wurtzite AlN [P63mc], Ga on Al's site next to S on N's site, charge 0, spin 1/2, about Cs symmetry, nucleus: Al with 4 N at 1.86 to 1.91 Å, 3.31 Å from the atom with the most spin by PBEsol on HSE06 geometries (remark: the isotropic part lacks core polarization) → isotropic hyperfine parameter a for ²⁷Al 45.5 MHz, ²⁷Al anisotropic hyperfine constant b (A∥ = a + 2b) 1.34 MHz
LiNbO3-type lithium tantalate, phosphorus incorporated on the tantalum sublattice (P_Ta) by DD-RSH-CAM (remark: the carriers may be the host's own; a charge may not be stable) → highest stable defect charge state 4 e
gas-phase reaction Ir2Cl6 → 2 IrCl3 by ωB97M-V//PBE0-D3(BJ) (remark: not checked against measurements; an entropy counts only the lowest spin's states; spin-contaminated; a ground state's spin is unsure) → dissociation enthalpy ΔH_diss at 298 K 197.8 kJ mol⁻¹
lone cobalt adatom on a pseudomorphic Rh monolayer film on Cu(111) by PBEsol (remark: the same calculation in r2SCAN+rVV10 missed its lab check on metal adatoms; the added element's arrangement is assumed) → Ead, free-atom reference (negative for exothermic adsorption) -4.216 eV
the reaction Al(CH3)Cl* → AlCl* + CH3* on Rh(100) by rev-vdW-DF2 (remark: the saddle is mainly another motion than the bond's breaking) → Al–C distance in the transition state, breaking bond 2.33 Å, transition-state imaginary-mode wavenumber with immobile slab atoms, sign dropped 47 cm-1, q_Bader(ads) at the TS 0.91 e, change in forward activation energy on including zero-point energy -0.01 eV
B3 aluminum arsenide, boron interstitial (Bᵢ), at the lowest point of the migration energy curve by HSE06 (remark: a rival form or path lies close; not checked against measurements) → relaxation volume ΔV_rel of the -1 charge state, Fermi energy at the valence band edge 16.6 Å3, Ω_rel for q = -1 with EF at the conduction-band minimum 20.0 Å3
a-In–Ga–Zn–O with cation ratio In:Ga:Zn = 1:3:6, O atom (neighbours Ga at 1.80 Å (which has 4 O), Zn at 1.91 Å (4 O), Zn at 1.92 Å (5 O); 3.78 Å from the defect) at an O vacancy (charge 0; the missing O was bonded to 2 Ga and 1 Zn; nearest metals Ga at 1.0 Å, Ga at 2.0 Å, Zn at 2.4 Å, Zn at 3.1 Å and Zn at 3.6 Å) by r2SCAN (remark: such values missed their lab check; a learned potential made the glass) → ¹⁷O quadrupole coupling constant (C_Q) 4.90 MHz, electric field gradient asymmetry parameter 0.61
unsupported (110) slab of rutile TiO₂ (space group P42/mnm) containing 6 cation layers, 2×1 cell, bare, 1 Zn_Ti + 1 V_O per 38 Å² cell, dopants in the second cation layer by PBEsol on r²SCAN+rVV10 geometries (remark: the same calculation in r2SCAN+rVV10 missed its lab check) → segregation energy from the film center, negative if favorable 0.252 eV per Zn
amorphous SiO2 with 4.1 OH per nm², band of the Si-O stretch of OH bonded to Mo and Si (one mode per cell) at the reacting site before the step O-H* + O-MoCl4* → (O)2MoCl3* + HCl (earlier: MoCl5 binds at O-H and loses Cl as HCl), 1.5 nm² cell by rev-vdW-DF2 (remark: one small patch, and a learned potential made the glass) → avg. bond length (stretching bonds) 1.678 Å
In-Zn-O in the amorphous phase (In:Zn at. ratio 1:2), O atom (neighbours Zn at 1.95 Å (which has 4 O), Zn at 1.99 Å (3 O), In at 2.11 Å (5 O), In at 2.34 Å (6 O); 2.7 Å from the defect) at an O vacancy holding two H (charge 0; as two H on metals; the missing O was bonded to 1 In and 3 Zn; nearest metals Zn at 1.9 Å, Zn at 2.0 Å, In at 2.1 Å, Zn at 2.7 Å and Zn at 2.9 Å) by r2SCAN (remark: such values missed their lab check; a learned potential made the glass) → ¹⁷O quadrupole coupling constant (C_Q) 1.64 MHz, electric field gradient asymmetry parameter 0.07
a free-standing (010) film of 6 cation layers cut from non-polar orthorhombic (Pbcn) HfO2, indexed on a 4.9 × 5.7 × 5.2 Å cell, with 1 H2O taken up on each face per 25 Å² cell by r²SCAN+rVV10 (remark: this method missed its lab check; it may have no barrier to the lower form; only metastable) → surface energy σ (mean of both faces, relative to the crystal and free H2O at 0 K) 0.77 J/m^2, average adsorption energy E_ads per H₂O molecule, referenced to the clean slab (negative if favourable) -1.550 eV
Te-substituted BP (F-43m, P-site dopant fraction 6.25%, dopant concentration 2.7×10²¹ cm⁻³), neutral dopants on a regular lattice, r2SCAN cell of the dopant-free crystal, SOC off by TASK on r²SCAN geometries (remark: not checked against measurements) → EF relative to the CB edge 0.502 eV
surface reaction CCF_ads → CF_ads + C_ads over Ir(100) by harmonic transition-state theory on optB88-vdW//rev-vdW-DF2 (remark: the same calculation in rev-vdW-DF2 missed its lab check on barriers) → log10 k_fwd (s⁻¹) at 200 °C 2.3, log10 k_fwd (s⁻¹) at 300 °C 4.2, log10 k_fwd (s⁻¹) at 400 °C 5.5, 300 °C reverse rate constant per site at unit coverages, log10(k/s⁻¹) -2.5
monoclinic zirconium dioxide [P2₁/c], complex of fluorine incorporated on the oxygen sublattice and scandium incorporated on the zirconium sublattice (F_O–Sc_Zr), charge +1, spin 1/2, on the O site with 3 Zr at a mean 2.09 Å, about C1 symmetry, nucleus: Sc with 6 O at 2.08 to 2.22 Å and 1 F at 2.19 Å, part of the defect, 2.16 Å from the atom with the most spin by DD-PBE0 on HSE06 geometries → Voronoi spin population of the atom -0.006 electrons
reaction ZrBr4* + Si* → ZrBr3* + SiBr* on Si-terminated ZrSi2(021) (axes c < a < b) by harmonic transition-state theory on RPBE//rev-vdW-DF2 (remark: the saddle has no imaginary mode on a rigid slab) → log10 of the site-normalized forward rate constant in s⁻¹ at unit coverages, 200 °C 7.6, log10 of the site-normalized forward rate constant in s⁻¹ at unit coverages, 300 °C 8.4, log10 of the site-normalized forward rate constant in s⁻¹ at unit coverages, 400 °C 9.1, 300 °C reverse rate constant per site at unit coverages, log10(k/s⁻¹) 3.6
Ga-Zn-O in the amorphous phase (Ga:Zn at. ratio 2:1), O atom (bonded to 2 Ga and 1 Zn; 3.45 Å from the defect) at interstitial H (charge +1; as a hydroxyl; nearest metals Ga at 2.3 Å, Ga at 2.4 Å, Ga at 2.6 Å, Zn at 2.6 Å and Zn at 3.0 Å) by LAK on r²SCAN geometries (remark: such values missed their lab check; a learned potential made the glass; the sign means little, as η is near 1) → ¹⁷O quadrupole coupling constant (C_Q) 4.65 MHz